Computed values

BaZn2Si2O7 (space group Cmcm), CB electrons | HSE06+SOC | Seebeck coefficient at 900 K and a carrier concentration of 1e+18 cm⁻³: -526 uV/K | Seebeck coefficient at 900 K and a carrier concentration of 1e+19 cm⁻³: -329 uV/K | Seebeck coefficient at 900 K and a carrier concentration of 1e+20 cm⁻³: -149 uV/K
rubidium trisulfide (space group Cmc21), holes | r²SCAN+SOC | Seebeck coefficient at 900 K and a carrier concentration of 1e+18 cm⁻³: 770 uV/K | Seebeck coefficient at 900 K and a carrier concentration of 1e+19 cm⁻³: 581 uV/K | Seebeck coefficient at 900 K and a carrier concentration of 1e+20 cm⁻³: 382 uV/K | Seebeck coefficient at 900 K and a carrier concentration of 1e+21 cm⁻³: 181 uV/K
Nb3TeI7 (space group P3m1), electrons | HSE06+SOC | Seebeck coefficient at 900 K and a carrier concentration of 1e+18 cm⁻³: -576 uV/K | Seebeck coefficient at 900 K and a carrier concentration of 1e+19 cm⁻³: -493 uV/K | Seebeck coefficient at 900 K and a carrier concentration of 1e+20 cm⁻³: -298 uV/K | Seebeck coefficient at 900 K and a carrier concentration of 1e+21 cm⁻³: -101 uV/K
In6WO12 (space group R-3), holes | r²SCAN+SOC (remark: The holes are so heavy that they may hop rather than move in bands, which the calculation assumes) | Seebeck coefficient at 900 K and a carrier concentration of 1e+18 cm⁻³: 905 uV/K | Seebeck coefficient at 900 K and a carrier concentration of 1e+19 cm⁻³: 707 uV/K | Seebeck coefficient at 900 K and a carrier concentration of 1e+20 cm⁻³: 509 uV/K | Seebeck coefficient at 900 K and a carrier concentration of 1e+21 cm⁻³: 313 uV/K
SrB2C2 (space group I4/mcm), CB electrons | r²SCAN+SOC (remark: The undoped crystal's own electrons and holes change the coefficient by 10 μV/K or more up to 10¹⁸ per cm³ at 600 K and up to 10¹⁹ at 900 K, and the second set's often at heavier doping and lower temperature too. Those values, of which some even have their sign reversed, hang on the gap, and on giving electrons and holes the same relaxation time. r2SCAN usually makes a gap too narrow. HSE06 gives these bands a gap of 0.85 eV) | Seebeck coefficient at 900 K and a carrier concentration of 1e+18 cm⁻³: 16 uV/K | Seebeck coefficient at 900 K and a carrier concentration of 1e+19 cm⁻³: -203 uV/K | Seebeck coefficient at 900 K and a carrier concentration of 1e+20 cm⁻³: -261 uV/K | Seebeck coefficient at 900 K and a carrier concentration of 1e+21 cm⁻³: -113 uV/K
Rb2Te5 (space group C2/m), holes | HSE06+SOC | Seebeck coefficient at 900 K and a carrier concentration of 1e+18 cm⁻³: 78 uV/K | Seebeck coefficient at 900 K and a carrier concentration of 1e+19 cm⁻³: 384 uV/K | Seebeck coefficient at 900 K and a carrier concentration of 1e+20 cm⁻³: 232 uV/K | Seebeck coefficient at 900 K and a carrier concentration of 1e+21 cm⁻³: 115 uV/K
Na5ReO6 (space group C2/m), holes | HSE06+SOC (remark: The holes are so heavy that they may hop rather than move in bands, which the calculation assumes) | Seebeck coefficient at 900 K and a carrier concentration of 1e+18 cm⁻³: 937 uV/K | Seebeck coefficient at 900 K and a carrier concentration of 1e+19 cm⁻³: 739 uV/K | Seebeck coefficient at 900 K and a carrier concentration of 1e+20 cm⁻³: 541 uV/K | Seebeck coefficient at 900 K and a carrier concentration of 1e+21 cm⁻³: 342 uV/K
BaAg2GeS4 (space group I-42m), electrons | r²SCAN+SOC | Seebeck coefficient at 900 K and a carrier concentration of 1e+18 cm⁻³: -459 uV/K | Seebeck coefficient at 900 K and a carrier concentration of 1e+19 cm⁻³: -267 uV/K | Seebeck coefficient at 900 K and a carrier concentration of 1e+20 cm⁻³: -112 uV/K
BaAuAs (space group P63/mmc), CB electrons | r²SCAN+SOC (remark: The undoped crystal's own electrons and holes change the coefficient by 10 μV/K or more up to 10²⁰ per cm³ at 300 K, up to 10²⁰ at 600 K and up to 10²⁰ at 900 K, and the second set's often at heavier doping and lower temperature too. Those values, of which some even have their sign reversed, hang on the overlap, and on giving electrons and holes the same relaxation time. r2SCAN can close a real gap) | Seebeck coefficient at 900 K and a carrier concentration of 1e+18 cm⁻³: -25 uV/K | Seebeck coefficient at 900 K and a carrier concentration of 1e+19 cm⁻³: -28 uV/K | Seebeck coefficient at 900 K and a carrier concentration of 1e+20 cm⁻³: -56 uV/K | Seebeck coefficient at 900 K and a carrier concentration of 1e+21 cm⁻³: -71 uV/K
SrAg2MgF6 (space group P21/c), holes | r²SCAN+SOC (remark: The holes are so heavy that they may hop rather than move in bands, which the calculation assumes) | Seebeck coefficient at 900 K and a carrier concentration of 1e+18 cm⁻³: 861 uV/K | Seebeck coefficient at 900 K and a carrier concentration of 1e+19 cm⁻³: 662 uV/K | Seebeck coefficient at 900 K and a carrier concentration of 1e+20 cm⁻³: 464 uV/K | Seebeck coefficient at 900 K and a carrier concentration of 1e+21 cm⁻³: 264 uV/K
three-layer Aurivillius La2Bi2Ti3O12, holes | r²SCAN+SOC | Seebeck coefficient at 900 K and a carrier concentration of 1e+18 cm⁻³: 846 uV/K | Seebeck coefficient at 900 K and a carrier concentration of 1e+19 cm⁻³: 648 uV/K | Seebeck coefficient at 900 K and a carrier concentration of 1e+20 cm⁻³: 450 uV/K | Seebeck coefficient at 900 K and a carrier concentration of 1e+21 cm⁻³: 254 uV/K
BaNb2O6 (space group C2221), holes | HSE06+SOC (remark: The holes are so heavy that they may hop rather than move in bands, which the calculation assumes) | Seebeck coefficient at 900 K and a carrier concentration of 1e+18 cm⁻³: 819 uV/K | Seebeck coefficient at 900 K and a carrier concentration of 1e+19 cm⁻³: 621 uV/K | Seebeck coefficient at 900 K and a carrier concentration of 1e+20 cm⁻³: 423 uV/K | Seebeck coefficient at 900 K and a carrier concentration of 1e+21 cm⁻³: 226 uV/K